First-principles data

* vacuum-separated HfO₂ (112) slab containing 8 cation planes and constructed from the tetragonal structure (space group P42/nmc), indices referred to a 3.6 × 3.6 × 5.2 Å cell, 1 × (2 N substituting for 3 O) per 36 Å² surface cell on each side: r2SCAN on r2SCAN+rVV10 geometries (remark: not checked against measurements; the bare film is only metastable; it may have no barrier to the lower form; only metastable) E_sub per 2 N replacing 3 O (bare film reference, NH₃ source, H₂O by-product, negative if favorable) 4.216 eV